DFT results

AM05 gives cubic SnRhScMg (space group F$\bar{4}$3m) an average DOS within approximately ±0.2 eV of the Fermi level of 0.534 states/eV per atom. r²SCAN predicts that monoclinic TiWSiGe$_{3}$ (space group C2) has an average DOS within approximately ±0.2 eV of the Fermi level of 0.336 states/eV per atom, an orientationally averaged unscreened plasma frequency of 2.989 eV and an orientation-averaged ρλ product of 24.70 10⁻¹⁶ Ω m². LDA gives hexagonal Ag$_{3}$Si (space group P6$_{3}$/mmc) an average DOS within approximately ±0.2 eV of the Fermi level of 0.280 states/eV per atom. r²SCAN predicts that tetragonal Cu$_{2}$YbSi$_{2}$ (space group I4/mmm) (remark: doubtful: the average over energy may be far from the value at the Fermi level itself, and can even change the other way) has an average DOS within approximately ±0.2 eV of the Fermi level of 1.111 states/eV per atom. PBEsol predicts that Fe3CoNi2 (space group Pmmm) has an average DOS within approximately ±0.2 eV of the Fermi level of 0.955 states/eV per atom, a spin polarisation near the Fermi level of -32.29 %, a G$_{VRH}$ of 86.75 GPa, a polycrystalline Young's modulus (Hill) of 227.2 GPa, a maximum local spin moment of 2.562 Bohr magnetons and a Poisson's ratio (Hill) of 0.309. PBEsol predicts that tetragonal Co$_{2}$CsP$_{2}$ (space group I4/mmm) (uniaxial strain ∥ [001]: +0.8%) has an average DOS within approximately ±0.2 eV of the Fermi level of 0.422 states/eV per atom, a strain energy per atom of 0.262 meV atom⁻¹ and a σ (uniaxial, tension positive) of 0.611 GPa. SCAN predicts that hexagonal BiTiS$_{2}$ (space group P$\bar{6}$m2) has an average DOS within approximately ±0.2 eV of the Fermi level of 0.276 states/eV per atom, a mean carrier speed at the Fermi energy of 7.284 10⁵ m/s, a spin polarisation near the Fermi level of 7.30 % and a maximum local spin moment of 0.696 Bohr magnetons. vdW-DF2 predicts that tetragonal Ag$_{2}$RuSc$_{3}$ (space group P4/mmm) (in the Sc$_{3}$RuPt$_{2}$ lattice) has an average DOS within approximately ±0.2 eV of the Fermi level of 0.710 states/eV per atom. PBEsol predicts that Sc2Rh4ZnGa (space group P4/mmm) has an average DOS within approximately ±0.2 eV of the Fermi level of 0.325 states/eV per atom, a G$_{VRH}$ of 78.55 GPa, a polycrystalline Young's modulus (Hill) of 205.5 GPa, a second-order elastic constant C$_{11}$ of 289.2 GPa, a second-order elastic constant C$_{12}$ of 114.5 GPa and a second-order elastic constant C$_{13}$ of 132.3 GPa. MS2 predicts that orthorhombic AlZnAgTi (space group Pmmm) has an average DOS within approximately ±0.2 eV of the Fermi level of 0.644 states/eV per atom and a mean carrier speed at the Fermi energy of 4.114 10⁵ m/s. PBEsol gives orthorhombic ZnMg$_{2}$Si (space group Amm2) an average DOS within approximately ±0.2 eV of the Fermi level of 0.285 states/eV per atom, a mean carrier speed at the Fermi energy of 8.767 10⁵ m/s, a G$_{VRH}$ of 32.71 GPa, a polycrystalline Young's modulus (Hill) of 82.82 GPa, an orientationally averaged unscreened plasma frequency of 5.901 eV and an orientation-averaged ρλ product of 13.98 10⁻¹⁶ Ω m². MS0 gives rhombohedral In$_{2}$GeS (space group R$\bar{3}$m) an average DOS within approximately ±0.2 eV of the Fermi level of 0.393 states/eV per atom and a mean carrier speed at the Fermi energy of 8.554 10⁵ m/s. PBEsol gives rhombohedral SrRaF$_{2}$ (space group R$\bar{3}$m) an average DOS within approximately ±0.2 eV of the Fermi level of 0.287 states/eV per atom, a mean carrier speed at the Fermi energy of 2.790 10⁵ m/s, a G$_{VRH}$ of 14.87 GPa, a polycrystalline Young's modulus (Hill) of 39.06 GPa, a second-order elastic constant C$_{11}$ of 56.81 GPa and a second-order elastic constant C$_{12}$ of 25.72 GPa. r²SCAN+rVV10 gives 2H-niobium diselenide an average DOS within approximately ±0.2 eV of the Fermi level of 0.931 states/eV per atom. HSEsol gives tetragonal AgMgSr (space group I4/mmm) an average DOS within approximately ±0.2 eV of the Fermi level of 0.604 states/eV per atom. HSE06 predicts that tetragonal Ga$_{4}$Ti$_{2}$Lu (space group I4/mmm) (uniaxial strain ∥ [001]: +3.6%) has an average DOS within approximately ±0.2 eV of the Fermi level of 0.531 states/eV per atom. WC predicts that trigonal InCuAg$_{4}$ (space group P3m1) has an average DOS within approximately ±0.2 eV of the Fermi level of 0.263 states/eV per atom. r²SCAN gives cubic InAg$_{2}$Ca (space group Fm$\bar{3}$m) an average DOS within approximately ±0.2 eV of the Fermi level of 0.411 states/eV per atom, a mean carrier speed at the Fermi energy of 8.335 10⁵ m/s, an orientationally averaged unscreened plasma frequency of 6.378 eV and an orientation-averaged ρλ product of 11.53 10⁻¹⁶ Ω m². HISS+SOC gives monoclinic Zr$_{3}$C$_{2}$ (space group C2/m) (in the Ti$_{3}$C$_{2}$ lattice) an average DOS within approximately ±0.2 eV of the Fermi level of 0.279 states/eV per atom. HISS predicts that cubic ScGd$_{3}$O (space group Pm$\bar{3}$m) (remark: not the ground state) has an average DOS within approximately ±0.2 eV of the Fermi level of 0.375 states/eV per atom, a spin polarisation near the Fermi level of 37.62 %, a G$_{VRH}$ of 44.18 GPa, a polycrystalline Young's modulus (Hill) of 109.8 GPa, a second-order elastic constant C$_{11}$ of 108.3 GPa and a second-order elastic constant C$_{12}$ of 52.50 GPa. HSE06 predicts that tetragonal Cu$_{4}$Ru (space group I4/mmm) has an average DOS within approximately ±0.2 eV of the Fermi level of 0.427 states/eV per atom. HISS+SOC predicts that TaNbC (space group Fmmm) has an average DOS within approximately ±0.2 eV of the Fermi level of 0.312 states/eV per atom. r²SCAN+rVV10 gives tetragonal CoAgP (space group P4/nmm) an average DOS within approximately ±0.2 eV of the Fermi level of 0.503 states/eV per atom, a spin polarisation near the Fermi level of 49.45 % and a maximum local spin moment of 0.609 Bohr magnetons. HSE06 gives BaLaCuO4 (space group I4mm) (+3% biaxial strain in the (001) plane) (remark: doubtful: it relaxed to a cell whose proportions differ from the given one's by over 8%) an average DOS within approximately ±0.2 eV of the Fermi level of 0.237 states/eV per atom, a strain energy per atom of 10.91 meV atom⁻¹ and an average in-plane stress (tensile positive) of 3.549 GPa.